[r2SCAN+rVV10//rev-vdW-DF2] reaction Mo((CH3)3CN)2(N(CH3)2)2* → Mo(CH3C(CH2)(CH3)N)((CH3)3CN)(N(CH3)2)2* + H* on Mo(110) precovered with 4.6 H per nm², A = 1.75 nm² (remark: the same calculation in rev-vdW-DF2 missed its lab check on clean surfaces' barriers): activation barrier from the adsorbed reactant = 0.81 eV, energy of the transition state relative to the gas-phase reactant = -4.42 eV, energy of the transition state less that on the clean surface, both relative to the gas = 0.05 eV